At the transition-state theory with Eckart tunneling on ωB97M-V//ωB97X-D3(BJ) level, the gas-phase protolysis RhCl(CO)2 + HCOOH → Rh(HCOO)(CO)2 + HCl (remark: this method missed its lab check on rates; overstated, as the saddle lies below the reactants) shows a log10 of the reaction probability per collision (100 °C, high-pressure limit) of -1.6, a log10 of the reaction probability per collision (200 °C, high-pressure limit) of -2.5, a log10 of the reaction probability per collision (300 °C, high-pressure limit) of -3.1 and a log10 of the reaction probability per collision (400 °C, high-pressure limit) of -3.5.

According to HSE06 on r2SCAN geometries, a Zn atom (bonded to 3 O; to 4 O without the defect; 2.14 Å from the defect) at an O vacancy (charge 0; the missing O was bonded to 2 In and 2 Zn; nearest metals In at 2.1 Å, Zn at 2.1 Å, Zn at 2.6 Å, In at 3.2 Å and In at 3.5 Å) in amorphous InGaZnO_x (In/Ga/Zn molar ratio 4/2/3) (remark: such values missed their lab check; a learned potential made the glass; it may ionize in a larger cell; includes a lasting rearrangement of the glass) has a quadrupole coupling C_Q of ⁶⁷Zn of 53.7 MHz.

At the ωB97M-V/SMD//B3LYP-D4 level, the hydrolytic scission of the Si–N linkage of Si(NHSiH$_{3}$)$_{2}$(OH)-NHSiH$_{3}$, a molecular model of silicon nitride, facilitated by F⁻ in aqueous medium (extra explicit waters: 3, etchant: 1 M, mechanism: associative) (remark: this method missed its lab check) shows an electronic energy of the reactant complex relative to the separated reactants of -49.8 kJ/mol, an electronic energy of the first transition state relative to the separated reactants (Si-O forms and H transfer) of 17.1 kJ/mol, an electronic energy of the first intermediate relative to the separated reactants (adduct) of -2.0 kJ/mol, an electronic energy of the second transition state relative to the separated reactants (2 H transfers) of 25.4 kJ/mol, an electronic energy of the second intermediate relative to the separated reactants (adduct) of -41.0 kJ/mol and an electronic energy of the third transition state relative to the separated reactants (Si-N breaks) of -32.3 kJ/mol.

According to r2SCAN-D4/SMD//B3LYP-D4, the aqueous oxidation of the Si-Si bond of Si(OSiH3)(SiH3)(OH)-SiH3 (a cluster model of silicon with oxygen) by H2O2 (3 additional explicit water molecules, 1 M etchant, stepwise oxidation) (remark: this method missed its lab check) has a Gibbs energy barrier at 25 °C (largest rise from the reactants or any minimum reached first) of 61.7 kJ/mol and a log10 of the Eyring rate per bond in s⁻¹ (25 °C, 1 mol/L of etchant) of 2.0.

At the LAK on r2SCAN geometries level, a Ga atom (bonded to 4 O; 3.86 Å from the defect) at an O vacancy holding two H (charge 0; as two H on metals; the missing O was bonded to 1 In, 1 Ga and 1 Zn; nearest metals Zn at 2.6 Å, In at 2.6 Å, Ga at 2.7 Å, Zn at 2.9 Å and Zn at 3.2 Å) in underdense amorphous InGaZnO$_{4}$ of density 5.53 g/cm³ (remark: such values missed their lab check; a learned potential made the glass) shows a quadrupole coupling C_Q of ⁷¹Ga of 13.9 MHz.

At the r2SCAN level, antipolar orthorhombic (Pbca) Hf$_{0.5}$Zr$_{0.5}$O$_{2}$ doped with 6.25 cat.% Sc, charge-compensated by oxygen vacancies on 1.56% of the O sites (ε$_{xx}$ = ε$_{yy}$ = +2% referred to the polar phase's (001) plane, this phase's own lowest-energy orientation, one SQS realization, Hf$_{15}$Zr$_{15}$Sc$_{2}$O$_{63}$) (remark: not checked against measurements) shows a shortest edge of the pseudocubic cell of 4.954 Å, a middle edge of the pseudocubic cell of 5.152 Å and a longest edge of the pseudocubic cell of 5.362 Å.

At the r2SCAN+rVV10//rev-vdW-DF2 level, the reaction Cu(acac)2(g) + 28/9 Al(CH3)3(g) → CuAl2(s) + 10/9 Al(acac)(CH3)2(g) + 8/9 CH2CCHCCH(g) + 16/9 CO(g) + 4/3 H2(g) + 16/3 CH4(g) (acac: acetylacetonate) (remark: this method missed its lab check, putting depositions too far uphill) shows an electronic reaction energy of 0.29 eV, a reaction free energy with each gas at 1 bar (200 °C) of -3.60 eV, a reaction free energy with each gas at 1 bar (300 °C) of -4.31 eV and a reaction free energy with each gas at 1 bar (400 °C) of -5.01 eV.

According to HSE06 on r2SCAN geometries, an O atom (bonded to 1 Ga and 2 Zn; 3.12 Å from the defect) at an O vacancy holding two H (charge +2; as one H on metal and a hydroxyl; the missing O was bonded to 4 Zn; nearest metals Zn at 2.1 Å, Zn at 2.2 Å, Zn at 2.3 Å, Zn at 2.8 Å and Zn at 3.7 Å) in amorphous gallium zinc oxide with an atomic Ga:Zn ratio of 1:5 (remark: such values missed their lab check; a learned potential made the glass) has a quadrupole coupling C_Q of ¹⁷O of 4.17 MHz.

At the RPBE level, the Ni adatom on Al/Ni-terminated D513 Ni2Al3(01-11) (ideal cut, lowest-energy termination) (remark: the same calculation in r2SCAN missed its lab check on pure metals' adatoms; a lower form of the defect may exist; this ideal face wouldn't be stable in equilibrium) shows a migration barrier (along [100]) of 1.00 eV, an activation energy of diffusion, formation plus migration (along [100], stoichiometric crystal at 300 °C) of 2.12 eV, a migration barrier (across [100]) of 1.61 eV and an activation energy of diffusion, formation plus migration (across [100], stoichiometric crystal at 300 °C) of 2.73 eV.

At the r2SCAN level, a V_O+2H complex in a-InGaZnO (In:Ga:Zn = 2:3:1) (mean across sites, E$_{F}$ at CBM, reservoirs ½O$_{2}$ and ½H$_{2}$) (remark: a learned potential made the glass; not checked against measurements) shows a formation energy (charge +2) of 2.72 eV and a formation energy (charge 0) of 4.08 eV.

At the optB88-vdW//rev-vdW-DF2 level, the reaction SiBrI2* → SiI2* + Br* on Si-terminated C49-TiSi2(021) (axes a < c < b) (remark: not checked against measurements; the surface itself rearranges; an adsorbate has partly split) shows a reaction energy (each species adsorbed separately) of -0.51 eV.

At the B2GP-PLYP-D3(BJ)//ωB97X-D3(BJ) level, the gas-phase dissociative electron attachment e⁻ + PMe2Ph → PMePh⁻ + CH3 (remark: not checked against measurements) shows a thermochemical threshold energy at 0 K of 1.66 eV.

According to rev-vdW-DF2, an ordered monolayer of the carboxylic acid C12H22O2 (R-COOH → RCOO* + H*, R = undec-10-enyl, H* on a surface anion) on clean monoclinic HfO$_{2}$(-111) (grafting density 4.58 molecules/nm², 2 per simulation cell) (remark: not checked against measurements) has a reaction energy per molecule (from the uncoated surface and the gas, negative if favourable) of -2.80 eV and a reaction energy per area (from the uncoated surface and the gas, negative if favourable) of -12.8 eV/nm².

At the HSE06 on r2SCAN geometries level, GaAs in F-43m (in biaxial tension in (110), equal strains in the plane, free along its normal) (remark: not checked against measurements) shows an ideal biaxial strength (estimated at r2SCAN's peak strain) of 12.9 GPa.

According to r2SCAN+rVV10, the initially bare bixbyite In$_{2}$O$_{3}$(111) surface at an adsorbed HBr coverage of 5.1 nm⁻² (surface unit cell of 1.78 nm²) (remark: a rebuilt layer, which a real surface needn't reach) has a mean Bader charge before the modification (lifted surface In bonded to 3 Br of the added atoms) of 1.91 e, a mean Bader charge after the modification (lifted surface In bonded to 3 Br of the added atoms) of 1.56 e, a mean length of the intact back bonds to O before the modification (lifted surface In bonded to 3 Br of the added atoms) of 2.146 Å and a mean length of the intact back bonds to O after the modification (lifted surface In bonded to 3 Br of the added atoms) of 2.083 Å.

At the r2SCAN+rVV10 level, a free-standing (011) slab of polar orthorhombic (Pca21) ZrO$_{2}$ with 8 cation layers (polar axis [001], NH$_{3}$-covered surfaces (1 NH$_{3}$/38 Å² each)) (remark: not checked against measurements; it may have no barrier to the lower form; only metastable) shows a mean cation Bader charge in cation layer 1 (counted from the polarization's positive face) of 2.61 e, a mean cation Bader charge in cation layer 2 (counted from the polarization's positive face) of 2.68 e, a mean cation Bader charge in cation layer 3 (counted from the polarization's positive face) of 2.67 e, a mean cation Bader charge in cation layer 4 (counted from the polarization's positive face) of 2.68 e, a mean cation Bader charge in cation layer 5 (counted from the polarization's positive face) of 2.68 e and a mean cation Bader charge in cation layer 6 (counted from the polarization's positive face) of 2.68 e.

According to LAK on r2SCAN geometries, InAs (F-43m) with 6.25% of the In atoms replaced by Al (1.1×10²¹ cm⁻³) (periodically repeated neutral impurity, at the pure host's r2SCAN+rVV10 lattice constants, SOC not included) (remark: not checked against measurements) has a shift of the valence band edge on doping (aligned at the host's cores) of -0.037 eV, a spectral weight kept by the valence band edge of 97 %, a share of the valence band edge on Al of 0.6 %, a shift of the conduction band edge on doping (aligned at the host's cores) of 0.013 eV, a spectral weight kept by the conduction band edge of 100 % and a share of the conduction band edge on Al of 2.1 %.

According to PBEsol ΔSCF on r2SCAN+rVV10 geometries, a C atom (in CF; bonded to F, and to 4 Mo of the surface) of reacted CF2 (split into CF (on Mo) and F (on Mo)) on uncovered (110) face of molybdenum (at a coverage of 0.89/nm²) (remark: its lab check passed, but had no case like this; other products may be lower) has a core-level C 1s binding energy (from the Fermi level, calibrated to one measured line) of 284.64 eV.

According to HSE06 (relaxed in HSE06), interstitial molecular O$_{2}$ in amorphous Ga$_{2}$O$_{3}$ (site next to a void, relaxing at q = 0 to triplet O$_{2}$ with no O–metal bonds) (remark: a learned potential made the glass; not checked against measurements, and a related check on crystals missed; one site in one model) has a transition level below conduction band (0/-2) of 1.06 eV, a transition level below conduction band (0/-1) of 1.10 eV and a transition level below conduction band (-1/-2) of 1.03 eV.

At the binary-encounter-Bethe (BEB) theory on Hartree-Fock orbitals with an ωB97M-V threshold level, gaseous Si(CF3)Cl2 (name: dichloro(trifluoromethyl)silicon) (remark: not checked against measurements) shows a total electron-impact ionization cross section at 10 eV of 0.0662 Å², a total electron-impact ionization cross section at 12 eV of 0.256 Å², a total electron-impact ionization cross section at 15 eV of 0.853 Å², a total electron-impact ionization cross section at 20 eV of 2.99 Å², a total electron-impact ionization cross section at 30 eV of 6.88 Å² and a total electron-impact ionization cross section at 50 eV of 10.7 Å².

At the PBEsol on r2SCAN geometries level, an Au atom inserted into amorphous Ta$_{4}$N$_{5}$ (atom relaxed after insertion at the largest voids, unweighted mean over sites) (remark: not checked against measurements; a learned potential made the glass; the glass settled further at some sites) shows a solution energy (against bulk Au) of 0.84 eV.

At the r2SCAN+rVV10 level, Co4 cluster on Ru(0001) (energetically preferred 3D or upright adsorption geometry) shows a shortest Co-Co distance within the cluster of 2.32 Å, a shortest distance to a surface Ru atom of 2.46 Å, a net Bader charge on the cluster of 0.50 e, a net Hirshfeld spin moment on the cluster of 8.6 μB and an adhesion energy against the free cluster frozen in this shape (positive if bound) of 9.08 eV.

According to r2SCAN + T-matrix and Boltzmann transport, substitutional P on the O site (P$_{O}$) in MgO (charge state q = 0, spin S = 1/2, defect density 1×10²⁰ cm⁻³) (remark: this method missed its lab check; leaves out scattering by the defect's spin or reorientation; the change in the bonds probably reaches beyond the atoms calculated) has a reduction of the lattice thermal conductivity at 300 K of 38 % and an added thermal resistivity at 300 K of 11 m K/kW.

According to r2SCAN+rVV10//rev-vdW-DF2, (CH$_{3}$)$_{3}$CNH$_{2}$* dissociation to CH$_{3}$C(CH$_{2}$)(CH$_{3}$)NH$_{2}$* + H* on F/Ir(111) with 11.6 F atoms/nm² (1.03 nm² surface supercell) (remark: the same calculation in rev-vdW-DF2 missed its lab check on clean surfaces' barriers) has an activation barrier from the adsorbed reactant of 0.44 eV and an energy of the transition state less that on the clean surface, both relative to the gas of -2.28 eV.

According to r2SCAN, an O atom (bonded to 2 In and 1 Ga; 3.43 Å from the defect) at interstitial H (charge +1; as a hydroxyl; nearest metals Ga at 2.4 Å, Ga at 2.5 Å, Ga at 2.6 Å, Ga at 2.6 Å and In at 2.7 Å) in amorphous In-Ga-Zn oxide (In:Ga:Zn = 1:4:1) (remark: such values missed their lab check; a learned potential made the glass; the sign means little, as η is near 1) has a quadrupole coupling C_Q of ¹⁷O of -4.17 MHz and a field-gradient asymmetry η of 0.95.

According to BEEF-vdW on rescaled rev-vdW-DF2 geometries, a single N-for-Ni substitution 0.5 Å under the mixed Ni–Si termination of NiSi(111) (unit cell with b < a < c, N leaves the site during geometry optimization) (remark: the same calculation in rev-vdW-DF2 missed its lab check on pure metals) has a substitution energy (N taken from gaseous NH3 minus 3/2 H2, Ni returned to ferromagnetic solid Ni) of 0.77 eV and a segregation energy (from the like site 4.0 Å deep, negative if this site is favored) of -1.84 eV.

According to TASK on r2SCAN geometries, 3C-SiC:N (F-43m, 0.926% of Si sites, [N] = 4.5×10²⁰ cm⁻³) (ordered neutral dopants, r2SCAN lattice parameters of the pristine host, site symmetry 3m, spin-orbit coupling neglected) (remark: not checked against measurements) has a magnetic moment per dopant of 1 μB, a magnetic moment on N of 0.23 μB and a magnetic moment on N's neighbors of 0.29 μB.

According to r2SCAN, a Zn atom (neighbours O at 1.90, 1.96 and 2.00 Å; nearest metal Zn at 2.56 Å; 1.77 Å from the defect) with the most spin in its sphere at an O vacancy (charge +1; the missing O was bonded to 1 In, 1 Ga and 2 Zn; nearest metals Zn at 1.8 Å, Zn at 2.1 Å, In at 2.1 Å, Ga at 2.4 Å and Zn at 3.5 Å) in amorphous InGaZnO_x (In/Ga/Zn molar ratio 1/1/2) (remark: a learned potential made the glass; it may ionize in a larger cell; this form is never the stable one in HSE06) has a net s spin on the atom (in its PAW sphere) of 0.044 electrons, a net p spin on the atom (in its PAW sphere) of 0.048 electrons and a net d spin on the atom (in its PAW sphere) of 0.013 electrons.

According to r2SCAN+rVV10, Er-doped m-ZrO$_{2}$ (P21/c), 6.25 cat% Er, with 1.56% compensating O vacancies (ε$_{xx}$ = ε$_{yy}$ = 0% referred to the polar phase's (001) plane, this phase's own lowest-energy orientation, one SQS realization, Zr$_{30}$Er$_{2}$O$_{63}$) (remark: not checked against measurements) has a mean static permittivity (at fixed strain) of 19.3, a static permittivity normal to the film (at fixed strain, with its long axis along the film's normal and its twofold axis in the film's plane) of 16.4, a mean optical permittivity of 4.82, a lowest principal static permittivity (at fixed strain) of 16.1, a middle principal static permittivity (at fixed strain) of 20.4 and a highest principal static permittivity (at fixed strain) of 21.2.

At the r2SCAN ΔSCF on r2SCAN+rVV10 geometries level, a C atom (in C6H18HfN3; bonded to 3 H and N; C-N 1.47 Å; one of 5 alike) of the adsorbed product of the step Hf(NMe2)4 → Hf(NMe2)3* + NMe2* on uncovered (111) face of rhodium (at a coverage of 1.01/nm²) (remark: not checked against measurements; the product may have lower forms) shows a core-level C 1s binding-energy shift (relative to C bonded to 3 H and N in gaseous Hf(NMe2)4, after adding the adsorbate-free surface's work function) of -0.47 eV, an initial-state part of the C 1s shift (relative to C bonded to 3 H and N in gaseous Hf(NMe2)4, after adding the adsorbate-free surface's work function) of 1.91 eV and a final-state (screening) part of the C 1s shift (relative to C bonded to 3 H and N in gaseous Hf(NMe2)4, after adding the adsorbate-free surface's work function) of -2.38 eV.

At the r2SCAN level, interstitial H in amorphous In-Ga-Zn oxide (In:Ga:Zn = 1:3:6) (charge +1, as a hydroxyl whose O is bonded to Ga at 1.96 Å, Zn at 2.00 Å, with the next O 1.94 Å from H) (remark: a learned potential made the glass; this method's wavenumbers just missed their lab check) shows a harmonic O-H stretch wavenumber of 3528 cm-1, a O-H bond length of 0.976 Å and a Bader charge of H of 0.59 e.

At the HSE06 level, the hydrogen interstitial (H_i) in the vicinity of the interface between HfO$_{2}$/SiO$_{2}$ and Si$_{0.75}$Ge$_{0.25}$(001) coherently strained to silicon (1.6 Å into the amorphous SiO2 from interface 1, the upper (001) face of Si0.75Ge0.25 against SiO2, bonded to 1 O at charge +1, bonded to 1 Si at charge -1) (remark: one site in one model; this method missed its lab check) shows an isotropic H-1 hyperfine coupling of the atom with the most spin (charge state 0) of 1451.8 MHz.